Calculated properties

kröhnkite-type Na₂Mn(SO₄)₂·2H₂O by r2SCAN+U shifted to the HSE06 gap -> onset of direct absorption at 1 per μm 6.54 eV, calculated onset above band gap 0.59 eV, onset of direct absorption at 10 per μm 8.60 eV, direct absorption at 589 nm 0.00 per μm, efficiency of an ideal solar cell 0.5 μm thick by direct absorption 0.0 %
Zr₂FePd [No. 123] by DFT-r2SCAN -> nearest neighbours (Zr–Fe) 2.78 Å, nearest neighbours (Zr–Pd) 2.90 Å
Ba₃Ag₄Al₇ [No. 12] by DFT-r2SCAN -> mean Bader charge (Ba) 1.21 e, mean Bader charge (Ag) -1.46 e, mean Bader charge (Al) 0.32 e
Li₂HgSnF₈ [No. 65] by DFT-r2SCAN -> r2SCAN gap without the coupling 3.50 eV
Sc₃NiRh₂In₃ [No. 189] by DFT-r2SCAN -> interband ε2 (3 eV) 14, interband ε2 (5 eV) 7.3
K2S2O8 [P-1] by DFT-r2SCAN -> calculated band gap 4.63 eV
BaPdPt2Si2 [P-3m1] by DFT-r2SCAN -> bulk modulus 109 GPa
Pt2AgAu [R-3m] by DFT-r2SCAN -> states at the Fermi level per eV per atom of its element (Pt 5d) 0.59, states at the Fermi level per eV per atom of its element (Ag 4d) 0.045, states at the Fermi level per eV per atom of its element (Au 5d) 0.081
Y₃Ni₂Sn₄ [No. 12] by DFT-r2SCAN -> elastic constant (C46) 5.4 GPa
Cr2TeSe2 [Immm] by DFT-r2SCAN -> field gradient Vzz (Se) 3.65 ×10²¹ V/m², field gradient's asymmetry (Se) 0.73
InRhBr₆ [No. 5] by r2SCAN+rVV10 -> energy of formation -0.79 eV/atom
MgCu₄Au [No. 216] by DFT-r2SCAN -> states at the Fermi level per eV per atom of its element (Cu 3d) 0.10, states at the Fermi level per eV per atom of its element (Au 5d) 0.070